Formula  Case  Functional  Remark  Result
bond scission of adsorbed CH2OH that gives HCHO* and H* on iridium (100)  -  harmonic transition-state theory on r2SCAN+rVV10//rev-vdW-DF2  the same calculation in rev-vdW-DF2 missed its lab check on barriers  200 °C forward rate constant, log10(k/s⁻¹) 8.2; 300 °C forward rate constant, log10(k/s⁻¹) 9.0; 400 °C forward rate constant, log10(k/s⁻¹) 9.6; log10 of the reverse reaction rate per site in s⁻¹ at unit coverages and 300 °C 3.0
the reaction Rh(EtCp)(chd)* → Rh(cyclo[CH2CHCHCHCHCH])(EtCp)* + H* on Rh(211) precovered with 11.2 H per nm²  1.78 nm² cell, chd: 1,3-cyclohexadiene  harmonic transition-state theory on r2SCAN+rVV10//rev-vdW-DF2  the same calculation in rev-vdW-DF2 missed its lab check on clean surfaces' barriers; the barrier may be far too high, as the path may not begin at the reactant's lowest pose; only an estimate, as no saddle converged; the slab's lower magnetic state isn't used; may be too fast, as any rise to the separated fragments isn't counted; further bonds break past the saddle  200 °C forward rate constant, log10(k/s⁻¹) 4.9; 300 °C forward rate constant, log10(k/s⁻¹) 6.4; 400 °C forward rate constant, log10(k/s⁻¹) 7.5; log10 of the reactive sticking probability at 300 °C, assuming no blocking by the layer 0.0
the reaction Mo(CH2CHCH2)4* → Mo(CH2CHCH2)3* + CH2CHCH2* on Mo(110) precovered with 2.9 CH2CHCH2 per nm²  1.75 nm² cell  harmonic transition-state theory on rev-vdW-DF2  this method missed its lab check on clean surfaces' barriers; the layer rearranges into a higher form than its reference, and a lower one may exist; the search may have missed a lower arrangement of the layer; no saddle, and the path may rise further; may be too fast, as any rise to the separated fragments isn't counted  200 °C forward rate constant, log10(k/s⁻¹) 9.1; 300 °C forward rate constant, log10(k/s⁻¹) 9.8; 400 °C forward rate constant, log10(k/s⁻¹) 10.3
N(CH3)2* dissociation into CH3NCH2* and H* on Al-terminated Al3Ta(110) with 8.6 preadsorbed O atoms per nm²  1.4 nm² cell  harmonic transition-state theory on RPBE//rev-vdW-DF2  the surface itself rearranges; the layer rearranges into a lower form than its reference; the layer has a lower arrangement that the search missed; counts from the reactant's rearranged layer; the search may have missed a lower arrangement of the layer  200 °C forward rate constant, log10(k/s⁻¹) -2.4; 300 °C forward rate constant, log10(k/s⁻¹) 0.5; 400 °C forward rate constant, log10(k/s⁻¹) 2.5
the reaction Ni(CH2CHCH2)2* → Ni(CH2CHCH2)* + CH2CHCH2* on Ni/Si-terminated NiSi(111) precovered with 1.7 CH2CHCH2 per nm²  1.16 nm² cell  harmonic transition-state theory on rev-vdW-DF2  this method missed its lab check on clean surfaces' barriers; the layer rearranges into a higher form than its reference, and a lower one may exist; may be too fast, as any rise to the separated fragments isn't counted  200 °C forward rate constant, log10(k/s⁻¹) 11.5; 300 °C forward rate constant, log10(k/s⁻¹) 11.8; 400 °C forward rate constant, log10(k/s⁻¹) 12.0; log10 of the reactive sticking probability at 300 °C, assuming no blocking by the layer 0.0
AlI3* → AlI2* + I* step on Al/Sc-terminated Al3Sc(111) carrying 2.5 preadsorbed N,N'-dimethylacetamidinate (Me-amd) ligands per nm²  2.03 nm² cell, Me-amd: N,N'-dimethylacetamidinate  harmonic transition-state theory on r2SCAN+rVV10//rev-vdW-DF2  the same calculation in rev-vdW-DF2 missed its lab check on clean surfaces' barriers; an adsorbed state may be short-lived; it may split as it lands; may be too fast, as any rise to the separated fragments isn't counted  200 °C forward rate constant, log10(k/s⁻¹) 11.4; 300 °C forward rate constant, log10(k/s⁻¹) 11.6; 400 °C forward rate constant, log10(k/s⁻¹) 11.8
*CCHCC → *CCCC + *H on the Al/Ru-terminated RuAl(110) facet  -  harmonic transition-state theory on optB88-vdW//rev-vdW-DF2  the same calculation in rev-vdW-DF2 missed its lab check on barriers  200 °C forward rate constant, log10(k/s⁻¹) 2.0; 300 °C forward rate constant, log10(k/s⁻¹) 3.9; 400 °C forward rate constant, log10(k/s⁻¹) 5.3; log10 of the reverse reaction rate per site in s⁻¹ at unit coverages and 300 °C 5.0
MoBr4* → MoBr3* + Br* on the Si-terminated tetragonal MoSi2(112) surface with 6.5 CH3/nm² preadsorbed  1.24 nm² cell  harmonic transition-state theory on optB88-vdW//rev-vdW-DF2  the same calculation in rev-vdW-DF2 missed its lab check on clean surfaces' barriers; the surface itself rearranges; the layer rearranges into a higher form than its reference, and a lower one may exist; an adsorbed state may be short-lived; the layer has a lower arrangement that the search missed; may include a further rebuilding of the surface; may be too fast, as any rise to the separated fragments isn't counted  200 °C forward rate constant, log10(k/s⁻¹) -0.6; 300 °C forward rate constant, log10(k/s⁻¹) 1.3; 400 °C forward rate constant, log10(k/s⁻¹) 2.6
the reaction Si3H8* → SiH3SiHSiH3* + H* on Si-terminated C54-TiSi2(111) precovered with 5.9 I per nm²  1.36 nm² cell  harmonic transition-state theory on r2SCAN+rVV10//rev-vdW-DF2  the same calculation in rev-vdW-DF2 missed its lab check on clean surfaces' barriers; it may split as it lands; the layer has a lower arrangement that the search missed  200 °C forward rate constant, log10(k/s⁻¹) -1.4; 300 °C forward rate constant, log10(k/s⁻¹) 0.8; 400 °C forward rate constant, log10(k/s⁻¹) 2.4
HCHO* → HCO* + H* on θ-CuAl2(101) (Al/Cu-terminated)  -  harmonic transition-state theory on r2SCAN+rVV10//rev-vdW-DF2  the same calculation in rev-vdW-DF2 missed its lab check on barriers  200 °C forward rate constant, log10(k/s⁻¹) 2.5; 300 °C forward rate constant, log10(k/s⁻¹) 4.4; 400 °C forward rate constant, log10(k/s⁻¹) 5.7; log10 of the reaction probability per gas-surface collision at 300 °C 0.0
the reaction AlH(Cp)* → AlH* + (Cp)* on Al/Rh-terminated RhAl(110)  -  harmonic transition-state theory on RPBE//rev-vdW-DF2  an adsorbate's ring lies on the surface, and has nearly left its metal  200 °C forward rate constant, log10(k/s⁻¹) 11.4; 300 °C forward rate constant, log10(k/s⁻¹) 11.8; 400 °C forward rate constant, log10(k/s⁻¹) 12.0
reaction AlH(CH3)2* → Al(CH3)2* + H* on Al/Ni-terminated NiAl(110) precovered with 3.0 (EtCp) per nm²  1.64 nm² cell  harmonic transition-state theory on rev-vdW-DF2  this method missed its lab check on clean surfaces' barriers; the layer rearranges into a higher form than its reference, and a lower one may exist  200 °C forward rate constant, log10(k/s⁻¹) 11.9; 300 °C forward rate constant, log10(k/s⁻¹) 12.2; 400 °C forward rate constant, log10(k/s⁻¹) 12.4; log10 of the reverse reaction rate per site in s⁻¹ at unit coverages and 300 °C 12.5
*SiHI → *SiH + *I on the Si/Ti-terminated Ti5Si3(0001) facet  -  harmonic transition-state theory on r2SCAN+rVV10//rev-vdW-DF2  the same calculation in rev-vdW-DF2 missed its lab check on barriers; run without spin, with rev-vdW-DF2's change with spin added; the program warned about an electronic state; the barrier may be far too high, as the top wasn't joined to the reactant; no saddle, as the path falls straight to the products  200 °C forward rate constant, log10(k/s⁻¹) 3.4; 300 °C forward rate constant, log10(k/s⁻¹) 5.1; 400 °C forward rate constant, log10(k/s⁻¹) 6.2; log10 of the reverse reaction rate per site in s⁻¹ at unit coverages and 300 °C -4.8
SiHCl3(ads) → SiCl3(ads) + H(ads) on Si-terminated NiSi2(111), CO-precovered at 7.8 nm⁻²  1.15 nm² cell  harmonic transition-state theory on rev-vdW-DF2  this method missed its lab check on clean surfaces' barriers; the surface itself rearranges; the layer rearranges into a lower form than its reference; the layer has a lower arrangement that the search missed; counts from the reactant's rearranged layer; the top may be too high, as its layer is in a higher form than the reactant's; the layer is metastable; only an estimate, as no saddle converged; may be too fast, as any rise to the separated fragments isn't counted  200 °C forward rate constant, log10(k/s⁻¹) -6.2; 300 °C forward rate constant, log10(k/s⁻¹) -3.1; 400 °C forward rate constant, log10(k/s⁻¹) -0.9
reaction Si2Cl6* → 2 SiCl3* on Si-terminated IrSi(011) (axes b < a < c) precovered with 7.6 Si per nm²  1.57 nm² cell  harmonic transition-state theory on r2SCAN+rVV10//rev-vdW-DF2  the same calculation in rev-vdW-DF2 missed its lab check on clean surfaces' barriers; only an estimate, as no saddle converged; may be too fast, as any rise to the separated fragments isn't counted  200 °C forward rate constant, log10(k/s⁻¹) -0.8; 300 °C forward rate constant, log10(k/s⁻¹) 1.7; 400 °C forward rate constant, log10(k/s⁻¹) 3.4; log10 of the reaction probability per gas-surface collision at 300 °C -10.4
elementary step Ru(CO)5* + * → Ru(CO)4* + CO* on Ru(0001)  -  harmonic transition-state theory on RPBE//rev-vdW-DF2  a ligand is bound by another atom than usual; it probably has a faster way to split  200 °C forward rate constant, log10(k/s⁻¹) 13.0; 300 °C forward rate constant, log10(k/s⁻¹) 13.1; 400 °C forward rate constant, log10(k/s⁻¹) 13.1; log10 of the reverse reaction rate per site in s⁻¹ at unit coverages and 300 °C 8.6